Q: What does PET-OMat-S (machine-learned potential) give for Fe9NiPtPd [Pm, monoclinic]?
A: The frequency of the lowest Γ-point optical mode (negative values denote imaginary frequencies) is 47.52 1/cm.

Q: What does GGA-PBEsol give for Mo2WO9 [P-3m1]?
A: The ΔH_f is -2.03 eV per atom.

Task: estimate the PW91 result for ZrSnSi2O8 [Immm, orthorhombic] (-3% biaxial strain in the (001) plane) (remark: doubtful: it includes the strain energy of another functional's geometry).
Answer: energy difference ΔE with respect to the unstrained lattice 64.98 meV/atom

Q: What does LDA give for Sc2Ge3S6 [R3m]?
A: The mean density of states in a window of roughly ±0.4 eV centred on E_F is 0.206 states/eV per atom.